First-principles data

PBEsol on HSE06 geometries predicts that a Pd-on-Al substitution (Pd_Al) in AlN (charge +2, spin 1/2, about Cs symmetry, nucleus: Al with 4 N at 1.86 to 1.94 Å, 3.14 Å from the atom with the most spin, mean of 4 alike) (remark: the isotropic part lacks core polarization) has a ²⁷Al isotropic hyperfine coupling constant of -4.07 MHz and an axial part b of the aluminum-27 hyperfine interaction (A∥ = A_iso + 2b) of 0.37 MHz. DD-PBE0 on HSE06 geometries predicts that the Zr-Cl pair (Zr_Al–Cl_O) in α-Al2O3 (R-3c, no. 167) (charge 0, spin 1, about C1 symmetry, nucleus: Al with 6 O at 1.82 to 2.00 Å, 3.72 Å from the atom with the most spin) (remark: the ground state is unsure; the isotropic part lacks core polarization) has a ²⁷Al isotropic hyperfine coupling constant of 9.91 MHz and an axial part b of the aluminum-27 hyperfine interaction (A∥ = A_iso + 2b) of 0.57 MHz.